an extra Co atom in amorphous La2Hf2O7, charge +2, Fermi level at mid-gap, mean over cells' lowest sites by DFT-r2SCAN (remark: not checked against measurements; a learned potential made the glass; the glass settled further in some cells) => solution energy referenced to bulk Co 0.74 eV, solution energy relative to an isolated Co atom -3.89 eV
C vacancy near the interface of a SiO2 layer on 4H-SiC(1-100), site coordinated to 4 Si in the 4H-SiC layer, at a distance of 2.0 Å from interface 1 by TASK (remark: one site in one model; the same calculation in HSE06 missed its lab check) => spacing of the (q/q−1) and (q+1/q) charge transition levels, U_eff = ε(q/q−1) − ε(q+1/q), at q = -1 -0.16 eV
an intermediate of the gas-phase protolysis Ru(CH2CHCH2)2(cod) + HI → Ru(CH2CHCH2)(cod)I + CH3CHCH2, singlet, whose only reacting bonds are the old Ru-C and the new H-C; cod: 1,5-cyclooctadiene by PW6B95-D3(BJ)//ωB97X-D3(BJ) (remark: not checked against measurements) => 298 K enthalpy referenced to the isolated reactants 16.9 kJ/mol
β-Si3N4(0001) surface with 6.0 NH2 groups and 6.0 NH groups per nm², etch step (*N)ZrF3 + HF(g) → *NH + ZrF4(g) (HF breaking the last Zr-N back bond; once the site has reacted with 2 HF; Zr in place of the reacting Si atom; the site also has a dative bond to *NH2), 1.50 nm² surface cell by HSE06-D3(BJ)//r2SCAN+rVV10 with a ωB97M-V cluster correction (remark: r2SCAN+rVV10 missed its lab check on barriers) => ΔE‡ relative to the adsorbed reactants 1.22 eV